Simulation summary

Compound	Theory	Remark	Electron barrier [eV]	Hole barrier [eV]
C49-TiSi2 contact on SiGe(001)	r2SCAN with HSE06 band edges	-	0.65	0.39
Cmcm Fe3Al2Si4(001) on R3m MoS2(0001)	r2SCAN+rVV10 with HSE06 band edges	this method failed a lab check: a barrier's change between two metals on one substrate	0.56	0.85